- monoclinic Sr<sub>2</sub>CaPt<sub>8</sub>Pd (#12), neutral Pt vacancy defect (VPt) (7-fold site), 36-atom supercell, referenced to the pure elements: vdW-DF2 (remark: doubtful: it includes the strain energy of another functional's geometry) formation enthalpy 0.6 eV
- VIrO5 (C2/c), neutral Ir vacancy, 28-atom cell, from the pure elements: HSE (remark: doubtful: it includes the strain energy of another functional's geometry) formation enthalpy 6.8 eV